First-principles data

Within r2SCAN meta-GGA, alpha-PbO2-type germania is found to have an average Ge vibrational frequency ωav of 287 cm⁻¹ and an average O vibrational frequency ωav of 541 cm⁻¹.
orthorhombic cesium palladium antimonide (Cs2PdSb2) (space group Cmcm, #63) was studied in r2SCAN+rVV10, where its average Cs vibrational frequency ωav equals 53 cm⁻¹, its average Pd vibrational frequency ωav equals 106 cm⁻¹ and its average Sb vibrational frequency ωav equals 103 cm⁻¹.